Computed values

1. vanadium disilicide in #180, one P atom captured by the V monovacancy, P coordination: 8 Si + 4 V, one Si relocated (Si site → V site): r2SCAN q_Bader(P) -1.24 e, Bader atomic volume of phosphorus 15.2 Å3